First-principles data

ωB97M-V/SMD//B3LYP-D4 gives the aqueous cleavage of the Ge-Ge bond of GeH3-GeH3 (a cluster model of germanium) by F⁻ with NH4⁺ (1 M pre-complexed etchant, +3 explicit H2O, direct reaction, no adduct formed) (remark: this method missed its lab check; ωB97M-V's barriers for Ge and SiGe are far above those from measured etch rates) a ΔG‡ at 25 °C (maximum rise in G from the reactants or any prior minimum) of 150.1 kJ/mol and a log10 k (Eyring, per bond, k in s⁻¹, 25 °C, 1 M preassociated etchant) of -13.5.
ωB97M-V/SMD//B3LYP-D4 gives the transition state in the aqueous oxidation of the Si-Ge bond of Si(GeH3)3-GeH3 (a cluster model of SiGe) by H2SO5 (3 further explicit waters, etchant at 1 mol/L, its parts already together, one-step oxidation; at this point: Si-O forms, Ge-O forms, Si-Ge breaks, O-O breaks and 2 H transfers) (remark: probably too high, as this functional overestimates saddles with a long O-O bond) a Si-Ge Wiberg bond order (bond to the leaving group) of 0.78, an IAO net charge q(Si) of the central atom of 0.12 e, an IAO charge on the leaving Ge of 0.32 e and a WBI(Si–O, forming) of 0.23.
PBEsol on HSE06 geometries gives a Ni substitutional on Si in sinoite (Si2N2O) (charge +1, spin 5/2, about C1 symmetry, nucleus: Si with 1 O at 1.61 Å and 3 N at 1.71 to 1.75 Å, 3.04 Å from the atom with the most spin, mean of 2 alike) a local spin population from Voronoi analysis of 0.012 electrons.
r²SCAN-D4//ωB97X-D3(BJ) predicts that the reactant complex of the gas-phase protolysis Ir(MeCp)(chd) + HBr → Ir(chd)Br + MeCpH (singlet; MeCpH: 1-methylcyclopentadiene, chd: 1,3-cyclohexadiene) (remark: not checked against measurements) has an enthalpy at 298 K with respect to the infinitely separated reactants of -29.9 kJ/mol.
r²SCAN+rVV10 gives the band of the Mo-Cl stretch of Cl bonded to Mo (one mode per cell) at the reacting site after the step MoO2Cl2 → MoO2Cl* + Cl* on clean Cu(100) (cell covering 1.0 square nanometres) (remark: the product may have lower forms) a ⟨d⟩ of the stretching bonds of 2.258 Å and a Cartesian spring constant between the bonded atoms along the internuclear axis of 14.5 eV/Å².
BEEF-vdW on rev-vdW-DF2 geometries predicts that an ordered monolayer of the phosphonic acid C8H19O3P (R-PO(OH)2 → RPO3* + H2, R = octyl) on clean Ag(111) (remark: this kind of calculation missed its lab check) has a grafting density σ with minimum energy per molecule (σ = 3.47, 3.97 or 4.63) of 3.47 molecules/nm².
r²SCAN+rVV10 predicts that a freestanding (210)-oriented antipolar Pbca HfO2 thin film with a thickness of 8 cation layers (indexing cell 10.0 Å × 5.2 Å × 5.0 Å, H2O uptake of 3 per 73 Å² per side) (remark: not checked against measurements) has a layer-averaged cation Bader charge (cation layer 1 from the surface, mean of top and bottom) of 2.64 e, a layer-averaged cation Bader charge (cation layer 2 from the surface, mean of top and bottom) of 2.67 e, a layer-averaged cation Bader charge (cation layer 3 from the surface, mean of top and bottom) of 2.66 e and a layer-averaged cation Bader charge (cation layer 4 from the surface, mean of top and bottom) of 2.66 e.
HISS predicts that interstitial O in amorphous In-Ga-Zn oxide (In:Ga:Zn = 10:1:1) (remark: a learned potential made the glass; not checked against measurements; it may sooner change its charge at most sites; a lower hop is often missed) has a standard deviation over sites of the lowest single-hop barrier (charge -2, the spare oxide ion moves on) of 0.37 eV and a standard deviation over sites of the lowest single-hop barrier (charge 0, the O-O bond passes to another pair of O) of 0.37 eV.
B3LYP-D4/C-PCM gives aqueous acid attack by H3O⁺ on cluster-modeled Ga2O3 (Ga(OH)F(H2O)-OGa(OH)2(H2O)) with hydrolytic Ga-O bond rupture (hydrolysis in 1 M etchant with 3 extra explicit solvent waters) (remark: this method missed its lab check; the metal has fewer neighbors than in many solids, so may react far more easily than its film; the metal may hold too few waters; ωB97M-V's barriers on metals are below measured ones; forms with a further bridge, which can be much lower, were left out) a free energy difference at 25 °C between the two points that fix the ωB97M-V barrier (upper minus lower) of 46.6 kJ/mol.
LAK with a full core hole on r²SCAN geometries predicts that an O atom (neighbours Ga at 1.85 Å (which has 4 O), In at 2.09 Å (5 O), In at 2.14 Å (4 O); 2.57 Å from the defect) at an O vacancy (charge +2; the missing O was bonded to 3 In; nearest metals In at 2.2 Å, In at 2.4 Å, In at 2.7 Å, Ga at 2.8 Å and Zn at 3.3 Å) in amorphous In-Ga-Zn oxide (In:Ga:Zn = 2:3:1) (1 eV broadening, energy scale calibrated to ZnO's measured peak) (remark: not checked against measurements; a learned potential made the glass) has an O K-edge absorption intensity at the top of peak 1 of 4 (as a cross section) of 1.03 Mb, an O K-edge absorption cross section at the 2nd of 4 peaks of 0.81 Mb, an absolute height of the 3rd of 4 oxygen K-edge absorption peaks of 0.80 Mb and an O K-edge absorption cross section at the 4th of 4 peaks of 0.58 Mb.
LAK on r²SCAN geometries predicts that an O atom (bonded to 3 Ga; 3.91 Å from the defect) at an O vacancy (charge 0; the missing O was bonded to 3 Ga; nearest metals Ga at 1.5 Å, Ga at 1.8 Å, Ga at 2.4 Å, Ga at 2.9 Å and In at 3.6 Å) in amorphous In-Ga oxide (In:Ga = 1:5) (remark: such values missed their lab check; a learned potential made the glass) has a C_Q (e²qQ/h) of ¹⁷O of 3.90 MHz.
HSE06 predicts that Zr on Al's site next to interstitial H in α-Al2O3 (space group R-3c) (charge -2, spin 1, about C3 symmetry, nucleus: O with 3 Al at 1.79 to 1.88 Å and 1 Zr at 2.15 Å, 2.15 Å from the atom with the most spin, mean of 3 alike) has a Fermi contact hyperfine coupling a_iso of ¹⁷O of 1.46 MHz, an anisotropic ¹⁷O hyperfine coupling constant b (A∥ = a + 2b) of 2.42 MHz, an electric quadrupole interaction constant eQV_zz/h of O-17 of 2.62 MHz, an electric field gradient asymmetry parameter of 0.73, a local spin population from Voronoi analysis of 0.095 electrons and a p-orbital spin population in the atom's PAW sphere of 0.022 electrons.
HSE06 predicts that a Si vacancy near the interface of Al2O3 on 4H-SiC(0001) (4.0 Å into the 4H-SiC from interface 2, the C face, (000-1), of 4H-SiC against Al2O3, at a site bonded to 4 C, Fermi level at the VBM of 4H-SiC, against Si) (remark: one site in one model; the defect moves or rebonds away from this site; includes a wider rearrangement of the stack; involves a charge that breaks a bond of the interface's own; not checked against measurements) has a formation energy of the 0 charge state of 6.84 eV.
r2SCAN predicts that vacancy-assisted Ca migration in Rh-Al compound RhAl (space group #221) (substitutional on the Al site, paired with V_Al) (remark: not checked against measurements) has a solute–vacancy binding energy (positive = attractive) of -0.07 eV.
r²SCAN+rVV10 gives Co_Mo with adjacent adsorbed H in monolayer 2H-MoS2 without substrate (remark: such values missed their lab check) a trap level Et − Ev (+/2+) of -0.65 eV, a trap depth Ec − Et (+/2+) of 2.42 eV, an ε(+2/+1) vs. vacuum of -6.81 eV, a trap level Et − Ev (0/+) of 0.31 eV, a trap depth Ec − Et (0/+) of 1.46 eV and an ε(+1/0) vs. vacuum of -5.85 eV.
LAK with a full core hole on r²SCAN geometries gives an O atom (neighbours Ga at 1.82 Å (which has 4 O), Ga at 1.94 Å (5 O), In at 2.05 Å (5 O)) in amorphous In-Ga-Zn oxide (In:Ga:Zn = 1:2:1) (defect-free, quenched sample 7, 1 eV broadening, energy scale calibrated to ZnO's measured peak) (remark: such values missed their lab check; a learned potential made the glass) a photon energy at which the O K-edge absorption cross section first reaches 0.25 Mb of 532.34 eV, a centre of gravity of the oxygen K-edge X-ray absorption spectrum over 528–548 eV of 538.84 eV, an O K-edge XANES peak energy (peak 1 of 3) of 534.9 eV, a photon energy of O K-edge absorption peak 2 of 3 of 537.9 eV and an energy of the 3rd of 3 peaks in the O K-edge XAS spectrum of 542.3 eV.
optB88-vdW//rev-vdW-DF2 predicts that the reaction SiI4* → SiI3* + I* on Ni/Si-terminated NiSi(010) (axes b < a < c) (remark: the same calculation in rev-vdW-DF2 missed its lab check; it probably has a faster way to split; an earlier saddle may be higher; a reactant or product has no intact minimum) has an energy of the activated complex relative to the reactant in the gas phase of -2.72 eV.
LAK on r²SCAN geometries gives an O atom (bonded to 3 Ga; 2.70 Å from the defect) at an O vacancy (charge +2; the missing O was bonded to 3 Ga; nearest metals Ga at 1.6 Å, Ga at 2.3 Å, Ga at 3.0 Å, Ga at 3.2 Å and Ga at 3.3 Å) in amorphous In-Ga-Zn oxide (In:Ga:Zn = 1:4:1) (remark: such values missed their lab check; a learned potential made the glass; includes a lasting rearrangement of the glass) a C_Q (e²qQ/h) of ¹⁷O of 5.19 MHz.
PBEsol on HSE06 geometries gives an O vacancy (charge 0; 2.9 Å into the amorphous SiO2 from the interface; nearest its centre are Si at 1.2 Å, Si at 1.3 Å and O at 2.3 Å) in a stack of amorphous Al2O3 film on amorphous SiO2 (remark: atoms' shifts narrowly missed their lab check; one small model of the interface) a change in O 1s binding energy on introducing the defect (initial-state model, single atom, lower in value of 2 kinds of site 2.6 Å from the defect centre) of 0.07 eV, an initial-state O 1s core-level shift (CLS) in binding energy due to the defect for a single atom at 2.6 Å from its centre (higher in value of 2 inequivalent sites there) of 0.14 eV, a change in initial-state O 1s binding energy caused by the defect at one atom 2.9 Å from its centre of 0.04 eV, a change in initial-state O 1s binding energy caused by the defect at one atom 3.5 Å from its centre of -0.13 eV, a change in initial-state Si 2p binding energy caused by the defect at one atom 3.7 Å from its centre of -0.06 eV and a change in Si 2p binding energy on introducing the defect (initial-state model, single atom, lower in value of 2 kinds of site 3.8 Å from the defect centre) of 0.13 eV.
HSE06 ΔSCF on r²SCAN+rVV10 geometries gives an F atom (bonded to Si of the surface; one of 2 alike) of reacted SF4 (split into F2S (on Si) and 2 × F (on Si)) on H-terminated Si(100)-(2×1) (one H per dimer atom) (surface coverage 0.85 nm⁻²) (remark: not checked against measurements; other products may be lower) a F 1s core-electron binding-energy shift relative to molecular SF4 in the gas phase, F bound to S, mean over 4 atoms of -3.80 eV.
DD-PBE0 on HSE06 geometries gives Al on Si's site next to N on O's site in HfSiO4 (space group I41/amd) (charge +3, spin 1/2, about C1 symmetry, nucleus: O with 1 Si at 1.63 Å and 2 Hf at 2.14 to 2.22 Å, 3.14 Å from the atom with the most spin) a Fermi contact hyperfine coupling a_iso of ¹⁷O of -1.35 MHz, an anisotropic ¹⁷O hyperfine coupling constant b (A∥ = a + 2b) of -0.99 MHz, an electric quadrupole interaction constant eQV_zz/h of O-17 of -2.44 MHz and a local spin population from Voronoi analysis of 0.005 electrons.
HSE06 gives Ga on Si's site next to S on O's site in α-quartz SiO2 (space group P3221) (charge 0, spin 1/2, about C1 symmetry, nucleus: O with 1 Si at 1.59 Å and 1 Ga at 1.79 Å, 2.89 Å from the atom with the most spin) a Fermi contact hyperfine coupling a_iso of ¹⁷O of -14.3 MHz, an anisotropic ¹⁷O hyperfine coupling constant b (A∥ = a + 2b) of -7.98 MHz, an electric quadrupole interaction constant eQV_zz/h of O-17 of -4.63 MHz, an electric field gradient asymmetry parameter of 0.32, a local spin population from Voronoi analysis of 0.046 electrons and a Ns↑ − Ns↓ in the atom's PAW sphere of 0.002 electrons.
r2SCAN gives H at an interstitial site in zinc-blende ZnS (space group #216) (charge +1, C3v symmetry, local vibrational mode: the highest of 4 found about its light atoms, mainly a stretch of S-H) a KE(defect H)/KE(mode) of 0.97, a mode kinetic energy fraction on S at 1.34 Å from the defect's H of 0.03 and a displacement angle θ relative to ⟨111⟩ (defect H) of 0 °.
harmonic transition-state theory on optB88-vdW//rev-vdW-DF2 gives the reaction Ni(tmeda)Cl* → Ni(tmeda)* + Cl* on Al-terminated Ni2Al3(10-11) (tmeda: tetramethylethylenediamine) (remark: the same calculation in rev-vdW-DF2 missed its lab check on barriers) a log₁₀ of the forward rate constant kf (s⁻¹) at 200 °C of 10.6, a log₁₀ of the forward rate constant kf (s⁻¹) at 300 °C of 10.9, a log₁₀ of the forward rate constant kf (s⁻¹) at 400 °C of 11.2 and a log10 of the reverse rate constant in s⁻¹ at 300 °C, per site at unit coverages of 11.0.